Calculations on NaPu(HF2)2F2 in P21/c with r²SCAN+U yield a magnitude of the spin contribution to the plutonium magnetic moment in the presence of SOC of 4.29 μB.
Calculations on Gd2NpN4 in Pbam with DFT (r2SCAN) yield a magnitude of the spin contribution to the gadolinium magnetic moment in the presence of SOC of 6.85 μB and a magnitude of the spin contribution to the neptunium magnetic moment in the presence of SOC of 0.94 μB.
Calculations on Na3ScPa2Te6 in C2/m with r²SCAN+rVV10 yield a magnitude of the spin contribution to the scandium magnetic moment in the presence of SOC of 0.28 μB and a magnitude of the spin contribution to the protactinium magnetic moment in the presence of SOC of 1.26 μB.
Calculations on PbCd2MnCl8 in P2/m with r²SCAN+U+rVV10 yield a magnitude of the spin contribution to the manganese magnetic moment in the presence of SOC of 4.49 μB.
With r²SCAN+rVV10, we obtain for LaZrTe3 in C2/m a magnitude of the spin contribution to the zirconium magnetic moment in the presence of SOC of 0.48 μB.
Calculations on Ni5Ir in Cm with DFT (r2SCAN) yield a magnitude of the spin contribution to the iridium magnetic moment in the presence of SOC of 0.54 μB and a total spin moment M_spin with spin–orbit coupling (SOC) of 4.17 μB per formula unit.
With DFT (r2SCAN), we obtain for AmVO4 in Fddd a magnitude of the spin contribution to the americium magnetic moment in the presence of SOC of 5.22 μB.
Calculations on NaNpTaO6 in P-31c with r²SCAN+U yield a magnitude of the spin contribution to the neptunium magnetic moment in the presence of SOC of 0.96 μB and a total spin moment M_spin with spin–orbit coupling (SOC) of 0.93 μB per formula unit.
With r²SCAN+U, we obtain for CaCuCmO3Cl in P4/nmm a magnitude of the spin contribution to the copper magnetic moment in the presence of SOC of 0.57 μB and a magnitude of the Cm spin magnetic moment with spin-orbit coupling of 6.15 μB.
With DFT (r2SCAN), we obtain for LaAg2IrO6 in P21/c a magnitude of the spin contribution to the iridium magnetic moment in the presence of SOC of 0.52 μB.
Calculations on Yb2FeS4 thiospinel with DFT (r2SCAN) yield a magnitude of the spin contribution to the ytterbium magnetic moment in the presence of SOC of 0.48 μB, a magnitude of the spin contribution to the iron magnetic moment in the presence of SOC of 3.67 μB and a total spin moment M_spin with spin–orbit coupling (SOC) of 5.73 μB per formula unit.
Calculations on ScHf2Co3 in P-3m1 with DFT (r2SCAN) yield a magnitude of the spin contribution to the scandium magnetic moment in the presence of SOC of 0.25 μB, a magnitude of the spin contribution to the hafnium magnetic moment in the presence of SOC of 0.23 μB, a magnitude of the spin contribution to the cobalt magnetic moment in the presence of SOC of 1.29 μB and a total spin moment M_spin with spin–orbit coupling (SOC) of 2.07 μB per formula unit.
With r²SCAN+U, we obtain for RaPuF6 in R-3m a magnitude of the spin contribution to the plutonium magnetic moment in the presence of SOC of 3.35 μB and a total spin moment M_spin with spin–orbit coupling (SOC) of 3.84 μB per formula unit.
With r²SCAN+U, we obtain for TlAgCu2F8 in I422 a magnitude of the spin contribution to the copper magnetic moment in the presence of SOC of 0.78 μB.
With DFT (r2SCAN), we obtain for K3YIr2O9 in P63/mmc a magnitude of the spin contribution to the iridium magnetic moment in the presence of SOC of 0.89 μB.
Calculations on NbNi2Pt6 in C2/m with DFT (r2SCAN) yield a magnitude of the spin contribution to the nickel magnetic moment in the presence of SOC of 0.60 μB.
With r²SCAN+U, we obtain for Ra2UHfO6 in Fm-3m a magnitude of the spin contribution to the uranium magnetic moment in the presence of SOC of 1.56 μB.
With DFT (r2SCAN), we obtain for Li3PaPu3S8 in R-3m a magnitude of the spin contribution to the protactinium magnetic moment in the presence of SOC of 0.63 μB, a magnitude of the spin contribution to the plutonium magnetic moment in the presence of SOC of 4.61 μB and a total spin moment M_spin with spin–orbit coupling (SOC) of 15.50 μB per formula unit.
Calculations on MnPtSbO6 in Pc with r²SCAN+U yield a magnitude of the spin contribution to the manganese magnetic moment in the presence of SOC of 3.34 μB and a total spin moment M_spin with spin–orbit coupling (SOC) of 4.00 μB per formula unit.
With r²SCAN+U, we obtain for TlNiAu2O6 in C2/c a magnitude of the spin contribution to the nickel magnetic moment in the presence of SOC of 1.15 μB and a total spin moment M_spin with spin–orbit coupling (SOC) of 1.01 μB per formula unit.
With r²SCAN+U, we obtain for AcFeTeO6 in P-31c a magnitude of the spin contribution to the iron magnetic moment in the presence of SOC of 4.02 μB.
Calculations on Ag2Bi2NpS6 in C2/m with r²SCAN+rVV10 yield a magnitude of the spin contribution to the neptunium magnetic moment in the presence of SOC of 2.81 μB.
With DFT (r2SCAN), we obtain for CrFe2Ir9 in P4/mmm a magnitude of the spin contribution to the chromium magnetic moment in the presence of SOC of 2.19 μB and a magnitude of the spin contribution to the iron magnetic moment in the presence of SOC of 3.20 μB.
With r²SCAN+U, we obtain for LiBa4U3O12 in Im-3m a magnitude of the spin contribution to the uranium magnetic moment in the presence of SOC of 0.79 μB.